Compound; Space group; Case; Theory; Remark; Result
diamond cubic Si; Fd-3m; Zn on Si's site next to interstitial Cu, charge +1, spin 1, about C3v symmetry, nucleus: Cu with 1 Zn at 2.34 Å and 6 Si at 2.55 to 2.58 Å, part of the defect, 2.58 Å from the atom with the most spin; r2SCAN on HSE06 geometries; "transition-metal guests' couplings missed their lab check; the ground state is unsure; probably depends on the cell's size; much of the isotropic part may be the PAW potential's error; the orbital term is left out, and may be large"; isotropic ⁶³Cu hyperfine coupling a -62.3 MHz
monoclinic HfO2; -; Cu_Hf center, charge +1, spin 1, about C1 symmetry, nucleus: Cu with 4 O at 1.80 to 1.84 Å, part of the defect, 1.84 Å from the atom with the most spin; hybrid DFT (HSE06); "transition-metal guests' couplings missed their lab check; a lower, rearranged state exists; the ground state is unsure"; "isotropic ⁶³Cu hyperfine coupling a -49.0 MHz; axial ⁶³Cu hyperfine coupling b (A∥ = a + 2b) 8.92 MHz"
zincite (ZnO); -; (Vac_Zn + Cu_Zn) complex, charge -2, spin 1/2, about Cs symmetry, nucleus: Cu with 4 O at 1.82 to 2.08 Å, part of the defect and with the most spin; hybrid DFT (HSE06); "transition-metal guests' couplings missed their lab check; much of the isotropic part may be the PAW potential's error; the orbital term is left out, and may be large"; isotropic ⁶³Cu hyperfine coupling a 28.0 MHz
HfZrO4; Pc, #7; Cu_Hf center, polar orthorhombic phase, Hf and Zr in alternate (001) planes, charge -2, spin 1/2, about C1 symmetry, nucleus: Cu with 5 O at 1.99 to 2.21 Å, part of the defect and with the most spin; DD-PBE0 on HSE06 geometries; "transition-metal guests' couplings missed their lab check; much of the isotropic part may be the PAW potential's error; the orbital term is left out, and may be large"; isotropic ⁶³Cu hyperfine coupling a -281 MHz
cubic In2O3; -; Cu_In center, charge -1, spin 1/2, on the In site with 6 O at a mean 2.19 Å, about C2 symmetry, nucleus: Cu with 4 O at 1.99 to 2.17 Å, part of the defect and with the most spin; DD-PBE0 on HSE06 geometries; "transition-metal guests' couplings missed their lab check; much of the isotropic part may be the PAW potential's error; the orbital term is left out, and may be large"; isotropic ⁶³Cu hyperfine coupling a -305 MHz